Simulation summary

compound & space group & system & method & remark & result \\
\hline
trigonal Ag1 O1 Te1 Y1 & P3m1 & - & PBEsol & - & cell volume per atom 22.4 Å³ per atom \\
2H-YCuO2 & P63/mmc & at 6 GPa & GW (G0W0@PBE) & - & computed minimum direct energy gap 3.747 eV \\
layered LiCoO2 & R-3m & +2% biaxial strain in the (0001) plane & PBE & - & wavenumber of the lowest-lying optical phonon at the Brillouin zone centre (negative if imaginary) 203.3 cm-1 \\
Co2AgPd & P2/m & - & WC & doubtful: it includes the strain energy of another functional's geometry & enthalpy of formation 0.32 eV/atom \\
cubic Ba1 Hf1 O6 Ru1 Sr1 & F$\bar{4}$3m & - & PBE & - & enthalpy of formation -2.60 eV/atom \\
orthorhombic Ba2 F12 Ta1 Y1 & C222 & -1% [010] uniaxial strain & HSE06@PBE & - & computed minimum direct energy gap 7.374 eV \\
SnBiSbTe4 & - & sheet & HSE06@PBE & doubtful & electron affinity 4.11 eV \\
perovskite YCrO$_3$ & - & AFM, alternating (010) planes & HSE06 & - & computed band gap E$_g$ 4.02 eV \\